First-principles data

In-Ga-Zn oxide (amorphous, 2:1:1 metal atomic ratio), In atom (bonded to 5 O; 2.69 Å from the defect) at interstitial H (charge -1; as H on metal; nearest metals In at 1.8 Å, In at 2.7 Å, Zn at 2.8 Å, Zn at 2.9 Å and Zn at 3.5 Å) by LAK on r2SCAN geometries (remark: such values missed their lab check, which had only other elements; a learned potential made the glass; usually not the lowest form at this charge) → ¹¹⁵In C_Q -315 MHz
In-Ga-Zn oxide (amorphous, 1:3:6 metal atomic ratio), O atom (bonded to 2 Ga and 2 Zn; 3.87 Å from the defect) at an O vacancy holding one H (charge +1; as H on metal; the missing O was bonded to 1 Ga and 2 Zn; nearest metals Zn at 1.8 Å, Ga at 1.8 Å, Ga at 2.8 Å, Zn at 2.9 Å and Zn at 3.4 Å) by r2SCAN meta-GGA (remark: such values missed their lab check; a learned potential made the glass) → nuclear quadrupole coupling constant C_Q of ¹⁷O -2.52 MHz, asymmetry parameter η of the electric field gradient tensor 0.57
Rh(cod)(Cp)* → Rh(cyclo[CCHCHCHCH])(cod)* + H* on Rh(111), cod: 1,5-cyclooctadiene by harmonic transition-state theory on RPBE//rev-vdW-DF2 (remark: an adsorbate's ring lies on the surface, and has nearly left its metal) → log₁₀(k_−1/s⁻¹), reverse step, per site with θ = 1 for each reacting adsorbate, T = 300 °C -1.5
polar orthorhombic (Pca21) Hf0.5Zr0.5O2 with Ba on 6.25% of the cation sites and compensating vacancies on 3.12% of the O sites, epitaxially strained to the (111) plane of the polar phase at +2% biaxial strain, in its own lowest-energy orientation, single Hf15Zr15Ba2O62 SQS by r2SCAN meta-GGA (remark: not checked against measurements; the best-oriented polar phase is strongly distorted) → minimum pseudocubic lattice parameter 5.102 angstrom, middle pseudocubic lattice parameter 5.174 angstrom, max(apc, bpc, cpc) 5.309 angstrom